DFT results

- hexagonal V₂AlC [P6₃/mmc], MAX-phase structure, in tension along [0001], other stresses relaxed: r2SCAN effective elastic modulus of the slowest sound wave at tensile strain ε = 17.5% 43.7 GPa
- cubic RuSi [Pm3̄m], under a constant hydrostatic pressure of 8 GPa, in shear on (110) along [001], other stresses relaxed, stress and strain counted from the hydrostatic state: r2SCAN (remark: past the first instability in r2SCAN) lowest Christoffel eigenvalue ρv² over all propagation directions at 14% shear strain 73.6 GPa, lowest Christoffel eigenvalue ρv² over all propagation directions at 24.5% shear strain 26.0 GPa
- rhombohedral GeTe [R3m], polar rhombohedral structure, in compression along [0001], other stresses relaxed: r2SCAN minimum Christoffel stiffness over all directions and polarizations (4% strain in compression) 14.2 GPa, minimum Christoffel stiffness over all directions and polarizations (6% strain in compression) 6.0 GPa
- Nb [Im-3m], in shear on (110) along [1-10], other stresses relaxed: r2SCAN (remark: past the first instability in r2SCAN) lowest Christoffel eigenvalue ρv² over all propagation directions at 7% shear strain -2.6 GPa, lowest Christoffel eigenvalue ρv² over all propagation directions at 14% shear strain -6.2 GPa, lowest Christoffel eigenvalue ρv² over all propagation directions at 19.2% shear strain -5.6 GPa